First-principles data

We ran r2SCAN+rVV10 on the (100) face of MgSbZr (space group P4/nmm, tetragonal) (10.8 Å film) and found that its work function φ is 4.00 eV.